crystal	system	method	remark	result
H_i close to the Si(001)–HfSiO4 boundary	3.7 Å into the Si from interface 1, the upper (001) face of Si against HfSiO4, bonded to 2 Si at charge +1, bonded to 1 Si at charge -1	HSE06	one site in one model	net magnetic moment (spin only) in charge state 0 1 μ_B; H–Si bond length, the shortest bond of the H atom, in charge state 0 1.583 Å; atomic charge of H in the intrinsic atomic orbital basis, charge state 0 -0.11 e; Hirshfeld spin population of the most spin-polarized atom, Si, charge state 0 0.26 μ_B
a-Al2O3/a-Si3N4 interface with a nearby nitrogen vacancy	3.1 Å from interface 2 in a-Si3N4, coordinated by 3 Si	HSE06	one site in one model	net magnetic moment (spin only) in charge state +3 0.00 μ_B; shortest Si···Si separation across the vacancy, charge state +3 3.05 Å
F on S's site beside a vacancy of S in the same plane in free-standing monolayer 2H-WS2	-	HSE06	such sites, shapes and spins missed their lab check	N_↑ − N_↓ (q = -1) 0.0 μ_B; d(F–W) to the nearest neighbour at q = -1 2.15 Å; Bader charge on F (q = -1) -0.76 e
O vacancy in the interfacial region of orthorhombic HfO2(100) on amorphous Al2O3	5.9 Å into orthorhombic HfO2 from interface 1, site bonded to 3 Hf	HSE06	one site in one model	net magnetic moment (spin only) in charge state -1 1 μ_B; shortest Hf···Hf separation across the vacancy, charge state -1 3.18 Å; Hirshfeld spin population of the most spin-polarized atom, Hf, charge state -1 0.24 μ_B
a C vacancy near the interface of SiO2 on 4H-SiC(11-20)	6.9 Å into the 4H-SiC from interface 1, at a site bonded to 4 Si	HSE06	one site in one model	net magnetic moment (spin only) in charge state 0 0.00 μ_B; shortest Si···Si separation across the vacancy, charge state 0 2.72 Å
N on O's site near the interface of amorphous HfO2 on amorphous InGa3Zn2O8	0.6 Å into the amorphous InGa3Zn2O8 from interface 1, at a site bonded to 1 Ga + 1 Hf + 1 Zn	HSE06	one site in one model	net magnetic moment (spin only) in charge state +5 0.00 μ_B; N–O bond length, the shortest bond of the N atom, in charge state +5 1.211 Å; atomic charge of N in the intrinsic atomic orbital basis, charge state +5 0.26 e
O vacancy in the interface region of SiO2 on relaxed Si0.25Ge0.75(001)	4.0 Å from interface 1 in a-SiO2, coordinated by 2 Si	HSE06	one site in one model	net magnetic moment (spin only) in charge state 0 0.00 μ_B; shortest Si···Si separation across the vacancy, charge state 0 2.44 Å
an extra W atom in amorphous SiOₓ with x = 1.5	charge 0, mean over cells	r2SCAN	the glass is a bond-switching model; an electronic state is unsure	total magnetic moment at the transition state of migration 1 μ_B; distance between W and the closest neighboring atom in the activated state of migration 1.85 Å; saddle-point strain energy of the amorphous network during migration 6.73 eV
one Ne atom on free-standing monolayer 1H-MoS2 with a vacancy of one Mo and all its six S neighbours	in its physisorption well	HSE06-D3(BJ) on r2SCAN+rVV10 geometries	-	total magnetic moment 6 μ_B; m_opp,max within the PAW sphere 0.20 μ_B; μ_max (PAW sphere) 1.12 μ_B; calculated electronic bandgap at the Gamma point (periodic sheet, 74 atoms) 0.69 eV
substitutional W on the Hf site near the interface of amorphous HfO2 on monolayer WS2	2.3 Å from interface 1 in a-HfO2, coordinated by 6 O	HSE06+D3(BJ)	one site in one model	net magnetic moment (spin only) in charge state +2 0.00 μ_B; W–O bond length, the shortest bond of the W atom, in charge state +2 1.776 Å; atomic charge of W in the intrinsic atomic orbital basis, charge state +2 2.01 e
lone Cl atom on monolayer h-BN (free-standing) with an SW (5-7-7-5) defect	TS geometry for translocation, relaxed defect not the same on both sides, one termed the upper side	HSE06-D3(BJ) on r2SCAN+rVV10 geometries	bonds of the sheet break open; new bonds form within the sheet; the guest pulls one of the sheet's atoms from its place; the atom heals the defect	total magnetic moment 1 μ_B; calculated electronic bandgap at the Gamma point (periodic sheet, 72 atoms) 3.34 eV
Cu on Si's site near the interface of pseudomorphic Si0.75Ge0.25 on Si(001)	2.0-Å depth into Si0.75Ge0.25 relative to interface 1, bonded to 4 Si atoms	HSE06	one site in one model	net magnetic moment (spin only) in charge state -2 1 μ_B; Cu–Si bond length, the shortest bond of the Cu atom, in charge state -2 2.272 Å; atomic charge of Cu in the intrinsic atomic orbital basis, charge state -2 0.67 e; Hirshfeld spin population of the most spin-polarized atom, Cu, charge state -2 0.20 μ_B
one Ar atom on free-standing graphene with a trivacancy	at the vdW adsorption minimum	rev-vdW-DF2 on r2SCAN+rVV10 geometries	-	total magnetic moment 1 μ_B
Se vacancy with added F near the interface of h-BN on monolayer WSe2	1L-WSe2 side of interface 1, defect-interface separation 1.6 Å	HSE06+D3(BJ)	one site in one model	net magnetic moment (spin only) in charge state +1 0.00 μ_B; F–W bond length, the shortest bond of the F atom, in charge state +1 2.225 Å; atomic charge of F in the intrinsic atomic orbital basis, charge state +1 -0.48 e
monolayer 1T-SnS2 (free-standing) containing NO_S	-	HSE06	such sites, shapes and spins missed their lab check	N_↑ − N_↓ (q = +1) 2 μ_B; N_↑ − N_↓ (q = 0) 1 μ_B; N_↑ − N_↓ (q = -1) 0.0 μ_B
Zn_Hf point defect close to the interface of amorphous HfO2 on amorphous InGaZn4O7	1.9 Å from interface 2 in a-HfO2, coordinated by 8 O	HSE06	one site in one model	net magnetic moment (spin only) in charge state 0 0.00 μ_B; Zn–O bond length, the shortest bond of the Zn atom, in charge state 0 1.965 Å; atomic charge of Zn in the intrinsic atomic orbital basis, charge state 0 1.51 e
W_i (intralayer) in free-standing monolayer 2H-MoS2	-	HSE06	the same atoms are lower as another defect; such sites, shapes and spins missed their lab check	N_↑ − N_↓ (q = -1) 1 μ_B; d(W–Mo) to the nearest neighbour at q = -1 2.26 Å; Bader charge on W (q = -1) 1.08 e
O vacancy with added F near the interface of monoclinic HfO2(001) on amorphous SiO2	d = 0.5 Å from interface 2 into m-HfO2	HSE06	one site in one model	net magnetic moment (spin only) in charge state 0 1 μ_B; F–Hf bond length, the shortest bond of the F atom, in charge state 0 2.057 Å; atomic charge of F in the intrinsic atomic orbital basis, charge state 0 -0.49 e; Hirshfeld spin population of the most spin-polarized atom, Si, charge state 0 0.61 μ_B
interstitial oxygen near the interface between amorphous Al2O3 and the underlying amorphous In3GaZn2O8	interface 2, 7.3 Å into a-In3GaZn2O8, bonds to 1 In + 1 O + 1 Zn (q = +2) and to 2 In + 2 Zn (q = -2)	HSE06	one site in one model	net magnetic moment (spin only) in charge state -2 0.00 μ_B; O–Zn bond length, the shortest bond of the O atom, in charge state -2 1.922 Å; atomic charge of O in the intrinsic atomic orbital basis, charge state -2 -1.08 e
near-interface Ga vacancy, HfO2 on (110) GaAs	in GaAs, 3.3 Å off interface 2, lower face (110) of GaAs against HfO2, bonded to 4 As	HSE06	one site in one model	net magnetic moment (spin only) in charge state +2 1 μ_B; shortest As···As separation across the vacancy, charge state +2 2.46 Å; Hirshfeld spin population of the most spin-polarized atom, As, charge state +2 0.33 μ_B
Zn_Al point defect close to the interface of amorphous Al2O3 on amorphous InGa3Zn2O8	0.2 Å from interface 2 in a-Al2O3, coordinated by 4 O	HSE06	one site in one model	net magnetic moment (spin only) in charge state 0 1 μ_B; Zn–O bond length, the shortest bond of the Zn atom, in charge state 0 1.890 Å; atomic charge of Zn in the intrinsic atomic orbital basis, charge state 0 1.55 e; Hirshfeld spin population of the most spin-polarized atom, O, charge state 0 0.48 μ_B
a Ga vacancy near the interface of SiO2 on the polar faces of Al0.25Ga0.75N	1.2 Å into the Al0.25Ga0.75N from interface 2, the N face, (000-1), of Al0.25Ga0.75N against SiO2, at a site bonded to 4 N	HSE06	one site in one model	net magnetic moment (spin only) in charge state 0 1 μ_B; shortest N···N separation across the vacancy, charge state 0 1.16 Å; Hirshfeld spin population of the most spin-polarized atom, N, charge state 0 0.53 μ_B
Rh_Pt paired with an adjacent V_Se in unsupported monolayer 1T-PtSe2	-	HSE06	such sites, shapes and spins missed their lab check	N_↑ − N_↓ (q = +1) 0.0 μ_B; d(Rh–Se) to the nearest neighbour at q = +1 2.39 Å; Bader charge on Rh (q = +1) 0.24 e; N_↑ − N_↓ (q = 0) 1 μ_B; d(Rh–Se) to the nearest neighbour at q = 0 2.39 Å; Bader charge on Rh (q = 0) 0.27 e
H_i close to the Si(001)–HfO2 boundary	0.5 Å into the Si from interface 2, the lower (001) face of Si against HfO2, bonded to 1 O at charge +1, bonded to 2 Hf at charge -1	HSE06	one site in one model; its depth differs with its charge	net magnetic moment (spin only) in charge state -1 0.00 μ_B; H–Hf bond length, the shortest bond of the H atom, in charge state -1 1.924 Å; atomic charge of H in the intrinsic atomic orbital basis, charge state -1 -0.24 e
C_i near the Al2O3/4H-SiC(0001) interface	0.7 Å into the amorphous Al2O3 from interface 1, the Si face, (0001), of 4H-SiC against Al2O3, bonded to 1 C + 3 Si at charge +2, bonded to 4 Si at charge -2	HSE06	one site in one model; the defect moves or rebonds away from this site	net magnetic moment (spin only) in charge state 0 0.00 μ_B; C–Si bond length, the shortest bond of the C atom, in charge state 0 1.852 Å; atomic charge of C in the intrinsic atomic orbital basis, charge state 0 -1.09 e
an N vacancy near the interface of Si3N4 on Si(111)	1.2 Å into the amorphous Si3N4 from interface 1, at a site bonded to 3 Si	HSE06	one site in one model	net magnetic moment (spin only) in charge state -1 0.00 μ_B; shortest Si···Si separation across the vacancy, charge state -1 2.63 Å
(V_N + F) near the interface of GaN(1-100) with overlying SiO2	z = 0.5 Å into GaN, with z = 0 at interface 1	HSE06	one site in one model	net magnetic moment (spin only) in charge state 0 0.00 μ_B; F–Si bond length, the shortest bond of the F atom, in charge state 0 1.673 Å; atomic charge of F in the intrinsic atomic orbital basis, charge state 0 -0.46 e
O vacancy with added N near the interface of amorphous SiO2 on β-Ga2O3(-201)	1.0 Å on the β-Ga2O3 side of interface 1	HSE06	one site in one model; the passivant doesn't stay bonded at the defect; its depth differs with its charge	net magnetic moment (spin only) in charge state +5 0.00 μ_B; N–O bond length, the shortest bond of the N atom, in charge state +5 1.092 Å; atomic charge of N in the intrinsic atomic orbital basis, charge state +5 0.42 e
H-decorated P_Si near the (001) Si–Si4O5N2 interface	located in Si, interface 1 at a distance of 7.7 Å	HSE06	one site in one model; its depth differs with its charge	net magnetic moment (spin only) in charge state +2 0.00 μ_B
missing N atom near the interface of a Si3N4 film on GaN(1-100)	5.2 Å from interface 2 in a-Si3N4, coordinated by 3 Si	HSE06	one site in one model	net magnetic moment (spin only) in charge state 0 1 μ_B; shortest Si···Si separation across the vacancy, charge state 0 2.30 Å; Hirshfeld spin population of the most spin-polarized atom, Si, charge state 0 0.52 μ_B
a Ga vacancy with added 2 H near the interface of Al2O3 on GaN(0001)	0.8 Å into the GaN from interface 1, the Ga face, (0001), of GaN against Al2O3	HSE06	one site in one model	net magnetic moment (spin only) in charge state -1 0.00 μ_B
an extra La atom in amorphous SiOₓ with x = 1.75	charge +1, mean over cells	r2SCAN	the glass is a bond-switching model	total magnetic moment at the transition state of migration 0.0 μ_B; distance between La and the closest neighboring atom in the activated state of migration 2.15 Å; saddle-point strain energy of the amorphous network during migration 6.10 eV